Formula	Functional	Remark	Result
orthorhombic YSi(010) deposited on wurtz-stannite Cu2HgSiS4(010)	r2SCAN+rVV10	this method failed a lab check: work of separation	work of separation 1.48 J/m²
CoHf on top of ZrO2	DFT (r2SCAN)	a learned potential made the glass; this method failed a lab check: effective work function on HfO₂	effective work function 3.82 eV